First-principles data

Pt3Pd3GeSi2 (Amm2, orthorhombic) by DFT (PBEsol) -> DOS within ~0.4 eV of E_F 0.208 states/eV per atom
NbTa3O8 (P4/mmm) by r2SCAN meta-GGA (remark: doubtful) -> DOS within ~0.4 eV of E_F 0.828 states/eV per atom